| Formula | Space group | Functional | Remark | Total energy with respect to the I4mm-ordered phase [meV/atom] |
|---|---|---|---|---|
| CsRbMgI4 | Cmmm | r2SCAN+rVV10 | doubtful: it includes the strain energy of another functional's geometry | -0.166 |
| NbMoCo | P2/m | r²SCAN | doubtful: it includes the strain energy of another functional's geometry | 77.02 |